Computed values

PBE run on wurtzite Si0.5Ge0.5 (P63mc, #186) (remark: doubtful: it includes the strain energy of another functional's geometry) finished: relative energy E_rel (reference: Pm structure) = 21.31 meV atom⁻¹